Calculated properties

Formula	Symmetry	Case	Functional	Remark	Result
Ag3Al intermetallic	Fm-3m	-	WC	-	electronic DOS in a window of about ±0.2 eV centered on the Fermi energy 0.265 states/eV per atom; avg. Fermi velocity v_F 13.39 10⁵ m/s
Mn2NiS2Se	P3m1	-	PBEsol	doubtful	electronic DOS in a window of about ±0.2 eV centered on the Fermi energy 0.532 states/eV per atom; spin polarisation near the Fermi level 26.53 %; largest on-site spin moment 3.735 μB
C15 TaV2	-	+1.6% [111] uniaxial strain	r2SCAN+rVV10	-	electronic DOS in a window of about ±0.2 eV centered on the Fermi energy 1.230 states/eV per atom
Li2MgSnGe2	R3m	+1.6% biaxial strain in the (0001) plane	PBE	-	electronic DOS in a window of about ±0.2 eV centered on the Fermi energy 0.174 states/eV per atom; ΔE vs. the undeformed cell 2.936 meV per atom; half-trace of the in-plane stress tensor (compression negative) 1.413 GPa
Ni2InSn intermetallic	Fm-3m	-1% (001) biaxial strain	SCAN	-	electronic DOS in a window of about ±0.2 eV centered on the Fermi energy 0.325 states/eV per atom; avg. Fermi velocity v_F 8.062 10⁵ m/s
HgZn2Se3 (mercury zinc selenide)	Immm	at 7.5 GPa	PBEsol	-	electronic DOS in a window of about ±0.2 eV centered on the Fermi energy 0.343 states/eV per atom
elemental potassium	R-3m	-	r²SCAN	doubtful: the k-mesh, or the interpolation on it, may be too coarse	electronic DOS in a window of about ±0.2 eV centered on the Fermi energy 0.753 states/eV per atom; avg. Fermi velocity v_F 7.776 10⁵ m/s
CaCu5-type lanthanum pentanickel	P6/mmm	at 16 GPa	r²SCAN	-	electronic DOS in a window of about ±0.2 eV centered on the Fermi energy 0.633 states/eV per atom; spin polarisation near the Fermi level -51.43 %; largest on-site spin moment 0.389 μB